Computed values

Formula	Space group	Functional	Remark	Mixing enthalpy with respect to Pmm2 PbSnS2 and Pmm2 PbSnSe2 [meV atom⁻¹]
orthorhombic Pb2Sn2SeS3	Fmm2	HSE06	doubtful: it includes the strain energy of another functional's geometry	2.372